MACE-MPA-0 (machine-learned potential) gives FeAu2Ni4 (R-3m) a formation energy of 0.2 eV/atom.
PBE gives CaSi2 (I41/amd) (with the lattice vectors of LaSi2) a density of states within about 0.2 eV of the Fermi level of 0.283 states/eV per atom.
PBEsol gives InGa2AlP4 (P-4m2) (uniaxial strain ∥ [001]: +1.5%) a lattice constant a of 3.903 Å, a lattice constant c of 11.31 Å, a density of 3.904 g/cm³, a mean distance to the nearest neighbour of 2.391 Å, a shortest distance from Ga to its first shell of neighbours of 2.368 Å and a longest distance from Ga to its first shell of neighbours of 2.380 Å.
PBEsol+D3 gives KO3Br (R3m) (biaxially strained by -1% in the (0001) plane) (remark: doubtful: it relaxed to a cell whose proportions differ from the given one's by over 8%) an electron effective mass of 0.53 m_e.